DFT results

## Au2Pd6Zr [C2/m], (100) surface, 8.4-Å-thick slab
HISS results
remark: doubtful: it includes the strain energy of another functional's geometry
surface formation energy: 1.5 J/m^2

## Cd3Mg2S2Se3 [Cm]
DFT (PBEsol) results
hole conductivity effective mass (directional harmonic mean): 0.558 m_0
isotropic shear modulus μ (Hill approximation): 16.17 GPa
E_VRH: 44.06 GPa
Hill-averaged Poisson ratio: 0.362
vL (polycrystal): 4.115 km/s

## RhPdGa [I4mm], neutral Rh-on-Ga antisite, 27-atom cell, from the pure elements
BEEF-vdW results
remark: doubtful: it includes the strain energy of another functional's geometry
formation enthalpy: 2.1 eV

## KMnCl3 (potassium manganese chloride) [P-1]
DD-RSH-CAM results
calculated max. energy gap near EF: 8.293 eV
calculated E_LUMO − E_HOMO: 8.293 eV
largest single-site spin moment (m_max): 4.590 μB
experimental value: KMnCl3 (orthorhombic, Pnma): ordered moment 3.78 μB (for Mn, 1.4 K)

## TiNb2Ta3C6 [P-1], V(C)^{×} defect (next to 3 Nb and 3 Ta), supercell size: 24 atoms, reference: pure elements
DFT (r2SCAN) results
formation enthalpy: 0.6 eV

## MoNbSi2C4 [P3m1], Sb(Si) defect (site 1 of 2), 1 of 8 replaced
DFT (PBEsol) results
ΔE_sub: 2.7 eV

## Y4Si3Ge3 [Cm]
DFT (PBEsol) results
ΔHf: -0.8 eV/atom

## Cu2ScYO4 [P-3m1]
MACE-MPA-0+D3(BJ) (machine-learned potential) results
isotropic shear modulus μ (Hill approximation): 32.40 GPa
E_VRH: 89.47 GPa
elastic stiffness coefficient c11: 176.3 GPa
elastic stiffness coefficient c12: 68.69 GPa
elastic stiffness coefficient c13: 93.69 GPa
elastic stiffness coefficient c33: 311.3 GPa